First-principles data

Q: What does r2SCAN+U give for GdNaO4Ti (space group Pbcm)?
A: The total magnetic moment per atom is 0.00 μB per atom.